Computed values

According to PET-MAD-S 1.6+D3(BJ) (machine-learned potential), a two-dimensional (2D) nanosheet of MoW2TeS3Se2 has a mixing enthalpy ΔH_mix with respect to W2MoS4Se2 and W2MoTe4Se2 in the same 2D structure of -1.754 meV atom⁻¹.